With HSE06 hybrid DFT, we obtain for the O-site Cl dopant in amorphous InGaZnO (In/Ga/Zn = 1/4/1) (remark: a learned potential made the glass; not checked against measurements; the sites that gave a value needn't be typical) an RMS deviation of the O vacancy filling reaction energy from its site average (source ½Cl2, q = 0 unfilled and +1 filled, electron chemical potential at the CBM) of 0.56 eV and an RMS deviation of the O vacancy filling reaction energy from its site average (source ½Cl2, q = +2 unfilled and +1 filled, electron chemical potential at the CBM) of 0.69 eV. Calculations on the O-site F dopant in amorphous InGaZnO (In/Ga/Zn = 1/3/6) with r2SCAN meta-GGA (remark: a learned potential made the glass; not checked against measurements) yield an RMS deviation of the O vacancy filling reaction energy from its site average (source ½F2, q = 0 unfilled and +1 filled, electron chemical potential at the CBM) of 0.36 eV and an RMS deviation of the O vacancy filling reaction energy from its site average (source ½F2, q = +2 unfilled and +1 filled, electron chemical potential at the CBM) of 0.27 eV.